DFT results

| crystal | symmetry | method | remark | formation energy referenced to the Pm-3m phases of Na4Br3I and Ag4Br3I [meV atom⁻¹] |
|---|---|---|---|---|
| Na2Ag2Br3I | No. 123 | SG4 | doubtful: the cell and its end members may not have kept one structure | 29.84 |